DFT-r2SCAN gives Mg₂CdHgS₂Se₂ (space group Pmm2) ((010) biaxial strain, ε = +3%) a longest distance from Mg to its first shell of neighbours of 2.584 Å and a strain normal to the (010) plane of -2.642 %.